L21 NbRu2Al; PBEsol; Hill-averaged Poisson ratio 0.285; v_L (polycrystal) 6.705 km/s; shear sound speed (polycrystalline) 3.679 km/s; Debye characteristic temperature from elastic data 502.5 K